Computed values

Formula & Symmetry & Case & observed & Theory & Remark & Result \\
\hline
BiSbTe$_{3}$ & - & neutral Te antisite on the Bi site (Te$_{\mathrm{Bi}}$) in a sheet, simulation box of 35 atoms & - & PBE & doubtful & cell spin magnetic moment 0.494 μ_B; largest local magnetic moment (spin contribution) 0.078 μ_B \\
NbWCN & P3m1 & (11-20) surface, 7.4 Å film & - & BLYP & doubtful: it includes the strain energy of another functional's geometry & surface formation energy 2.71 J/m² \\
SnCdTe$_{2}$ & R$\bar{3}$m, No. 166 & (11$\bar{2}$0)-oriented surface, thickness t = 6.5 Å & - & LDA & - & work function Φ 4.79 eV \\
BiSbN$_{2}$F$_{2}$ & C2/c, No. 15 & neutral Sb vacancy defect (v$_{\mathrm{Sb}}$), simulation box of 24 atoms & - & LDA & doubtful & cell spin magnetic moment 0.000 μ_B; largest local magnetic moment (spin contribution) 0.000 μ_B \\
MgCd$_{3}$S$_{2}$Te$_{2}$ & R3m, No. 160 & (11$\bar{2}$0)-oriented surface, thickness t = 8.7 Å & - & r2SCAN & doubtful: it includes the strain energy of another functional's geometry & surface formation energy 0.29 J/m² \\
CsCl-type MgRh & - & (110)-oriented surface, thickness t = 10.9 Å & - & PBEsol & - & mean nearest-neighbour distance 2.639 Å; height difference between the highest and lowest nuclei in the film 8.917 Å; minimum interatomic distance 2.596 Å \\
Pt2GeSi & P21/m & (010) surface, 7.3 Å film & - & PBE & - & density of states within about 0.2 eV of the Fermi energy 0.374 states/eV per atom \\
MnP-type tungsten phosphide & - & neutral W vacancy defect (v$_{\mathrm{W}}$), simulation box of 32 atoms & - & PBE & - & density of states within about 0.4 eV of the Fermi energy 0.471 states/eV per atom \\
rock-salt yttrium nitride & Fm$\bar{3}$m, No. 225 & (001)-oriented surface, thickness t = 12.3 Å & - & HSE06@PBE & - & ionization potential 3.93 eV \\
Ta$_{3}$WC$_{4}$ & Pm$\bar{3}$m, No. 221 & - & - & r2SCAN & doubtful & density of states within about 0.4 eV of the Fermi energy 0.350 states/eV per atom \\
3R-tungsten disulfide & - & 2D sheet, 2-layer & bulk WS2 (3R, R3m): smallest direct gap = 2.06 eV (77 K, A exciton transition energy, exciton binding not added) & LDA (VWN) & - & theoretical direct gap E$_{g}$,dir 1.819 eV \\
pyrochlore lanthanum hafnate & Fd$\bar{3}$m, No. 227 & - & - & PBEsol & - & average volume per atom 13.9 Å^3/atom \\